crystal  case  method  min. d(Si–W), adsorbate Si to surface W [Å]
SiH2(NMe2)2 adsorbed on bare W(110)  coverage 0.88 per nm², intact  rev-vdW-DF2  2.50